* amorphous 1:3:6 indium-gallium-zinc oxide, O atom (bonded to 1 In, 1 Ga and 2 Zn; 2.71 Å from the defect) at interstitial H (charge -1; as H on metal; nearest metals Zn at 1.7 Å, Ga at 1.9 Å, Ga at 2.8 Å, In at 2.8 Å and Zn at 2.9 Å): r²SCAN (remark: not checked against measurements; a learned potential made the glass; usually not the lowest form at this charge; without the cell's charged background, about 0.2 eV higher per unit of positive charge; with the core hole its sign may differ) initial-state contribution to the O 1s binding energy shift from the average over O atoms in the defect-free film 0.28 eV, change in the atom's initial-state O 1s binding energy on introducing the defect 0.14 eV
* cubic ordered Mg0.25Zn0.75Se (P-43m, cubic), Zn-site Cu, alloy with ordered site occupancies: HSE (remark: less sure for a partly filled d or f shell; the host's gap may be too narrow; this method missed its lab check) acceptor level (0/-) above E_v 0.87 eV, acceptor level (0/-) below E_c 1.76 eV
* hexagonal silicon (P6_3/mmc, hexagonal), Hf on Si's site at the I3 (T2) stacking fault on (0001), charge state 0: r²SCAN (VASP) (remark: not checked against measurements; a lower structure may be missing) segregation energy at the site closest to the fault plane (negative = bound) 0.322 eV, E_seg at the most stable site near the fault, negative for binding -0.030 eV, change in fault energy per 1% of sites, estimated for a dilute random solid solution 13.8 mJ/m²
* t-Hf0.5Zr0.5O2 (P42/nmc) with 3.12% N on the anion sites and 1.56% compensating O vacancies (per O site), epitaxial constraint: polar phase (111), biaxial strain +2%, orientation of lowest energy for this phase, 1 SQS, Hf16Zr16O61N2: r²SCAN+rVV10 (remark: not checked against measurements; the tetragonal cell is distorted, and is tetragonal only on average) minimum pseudocubic lattice parameter 5.103 Å, length of the middle pseudocubic axis 5.116 Å, maximum pseudocubic lattice parameter 5.201 Å
* amorphous 2:3:1 indium-gallium-zinc oxide, H atom (of a hydroxyl; nearest O at 1.043 and 1.41 Å; its O has Ga at 1.83 Å (which has 4 O), In at 2.15 Å (6 O)) at interstitial H (charge -1; as a hydroxyl; nearest metals Ga at 2.4 Å, Ga at 2.5 Å, In at 2.6 Å, Ga at 2.8 Å and In at 3.2 Å): HSE06 on r²SCAN geometries (remark: such values missed their lab check, which had only other elements; a learned potential made the glass; the structure isn't a minimum in HSE06; metals trap two of the electrons, and in HSE06 such forms are almost never as stable as charge +1) ²H quadrupole coupling C_Q (eQV_zz/h) 0.114 MHz, asymmetry parameter η of the electric field gradient tensor 0.25
* OH-terminated α-cristobalite SiO2(101) bearing 4.9 single Si–OH groups per square nanometer, C atom (in C12H29HfN3; bonded to 2 H, N and C; one of 5 alike) of the adsorbed product of the step O-Hf(NEt2)3* + H → O-Hf(NEt2)2(NEtCHMe)* + H2 (earlier: Hf(NEt2)4 binds at O-H and loses NEt2 as HNEt2), θ = 0.61 nm⁻²: HSE06 ΔSCF on r²SCAN+rVV10 geometries (remark: not checked against measurements; the product may have lower forms) core-level C 1s binding-energy shift (relative to C bonded to 2 H, N and C in gaseous Hf(NEt2)4, a mean over 8 such atoms) 0.05 eV
* the reaction TiI4* + Si* → TiI3* + SiI* on Si/Ti-terminated Ti5Si3(0001): r²SCAN+rVV10//rev-vdW-DF2 (remark: this method puts whole depositions too far uphill; run without spin, with rev-vdW-DF2's change with spin added; the program warned about an electronic state) Δ_rE for separately adsorbed species -0.81 eV
* amorphous 2:1:2 indium-gallium-zinc oxide, O atom (bonded to 2 In and 1 Ga; 3.25 Å from the defect) at interstitial H (charge -1; as a hydroxyl; nearest metals In at 2.6 Å, In at 2.7 Å, Ga at 2.7 Å, In at 2.8 Å and In at 3.0 Å): r²SCAN (remark: not checked against measurements; a learned potential made the glass; it may ionize in a larger cell; metals trap two of the electrons, and in HSE06 such forms are almost never as stable as charge +1; includes a lasting rearrangement of the glass; without the cell's charged background, about 0.2 eV higher per unit of positive charge; with the core hole its sign may differ) initial-state contribution to the O 1s binding energy shift from the average over O atoms in the defect-free film 0.13 eV, change in the atom's initial-state O 1s binding energy on introducing the defect -0.21 eV
* HfZrO4 (Pc), Ta on Hf's site next to Y on Hf's site, polar orthorhombic phase, Hf and Zr in alternate (001) planes, charge 0, atom: O with 1 Ta at 1.89 Å, 1 Zr at 2.24 Å and 1 Y at 2.33 Å, 1.9 Å from the defect: r²SCAN ΔSCF (remark: such values missed their lab check) O 1s BE shift referenced to the same crystallographic site in the pristine host 0.35 eV, O 1s core-level binding energy shift relative to the average over O sites in the perfect crystal 0.13 eV, initial-state contribution to the O 1s core-level shift relative to the same site in the perfect crystal 0.47 eV, final-state term of the O 1s CLS (referenced to the equivalent site in the defect-free bulk) -0.12 eV
* a single Co adatom on θ-TaN(0001), with a full layer of NH in the places of the next N: RPBE (remark: the same calculation in r2SCAN+rVV10 missed its lab check on metal adatoms; an idealized termination) ΔE_ads from the free atom (negative = exothermic) -1.998 eV
* In-Zn-O in the amorphous phase (In:Zn at. ratio 1:5), Zn atom (bonded to 4 O; 3.94 Å from the defect) at an O vacancy holding two H (charge 0; as two H on metals; the missing O was bonded to 4 Zn; nearest metals Zn at 1.7 Å, Zn at 2.0 Å, Zn at 2.1 Å, Zn at 2.6 Å and In at 3.1 Å): LAK on r²SCAN geometries (remark: such values missed their lab check; a learned potential made the glass) ⁶⁷Zn quadrupole coupling constant (C_Q) -16.5 MHz
* reaction Mo(CH3NCH2)(N(CH3)2)* → Mo(N(CH3)2)* + CH3NCH2* on Si-terminated Mo3Si(110) precovered with 14.8 Si per nm², lateral cell area: 1.35 nm²: harmonic transition-state theory on optB88-vdW//rev-vdW-DF2 (remark: the same calculation in rev-vdW-DF2 missed its lab check on clean surfaces' barriers; the surface itself rearranges; the layer has a lower arrangement that the search missed; the saddle has no imaginary mode on a rigid slab) base-10 logarithm of the forward reaction rate constant in s⁻¹ at 200 °C 6.7, base-10 logarithm of the forward reaction rate constant in s⁻¹ at 300 °C 7.8, base-10 logarithm of the forward reaction rate constant in s⁻¹ at 400 °C 8.6, log10 of the reverse reaction rate per site in s⁻¹ at unit coverages and 300 °C -1.7